Task: estimate the transition-state theory on rev-vdW-DF2//r2SCAN+rVV10 result for (cyclopentadienyl)trimethoxohafnium adsorbed on amorphous SiO2 with 4.1 OH per nm² (1.45 nm² cell) (remark: not checked against measurements; one patch of a glass that a learned potential made; the slab has a lower form).
Answer: Arrhenius activation energy of molecular desorption (250 °C) 1.26 eV, log10 of the rate constant of molecular desorption in s⁻¹ (150 °C) 7.1, log10 of the rate constant of molecular desorption in s⁻¹ (250 °C) 10.0 and log10 of the rate constant of molecular desorption in s⁻¹ (350 °C) 11.9